{"formula": "B19 TiPd", "xc": "r2SCAN+rVV10", "ΔH_f [eV/atom]": -0.55}
{"formula": "zircon-type LuVO4", "sg": "I41/amd", "xc": "r2SCAN0", "ΔH_f [eV/atom]": -3.30}